{"compound": "Ag2GeS3", "space_group": "Cmc2_1, orthorhombic", "observed": "formation enthalpy -198 kJ/mol, or -0.342 eV/atom (298 K, EMF)", "method": "B3LYP", "ΔEf [eV/atom]": -0.33}
{"compound": "defect chalcopyrite cadmium indium telluride", "observed": "a = 6.205, c = 12.4 Å (thiogallate)", "method": "r²SCAN", "unit-cell parameter a [Å]": 6.360, "c lattice constant [Å]": 12.580}
{"compound": "thorium oxyselenide", "space_group": "P4/nmm, tetragonal", "observed": "a = 4.04, c = 7.02 Å (PbFCl type)", "method": "BEEF-vdW", "unit-cell parameter a [Å]": 4.054, "c lattice constant [Å]": 7.153}
{"compound": "cesium metavanadate", "space_group": "Pbcm, orthorhombic", "method": "HSE06+D3", "calculated Eg (direct) [eV]": 4.90}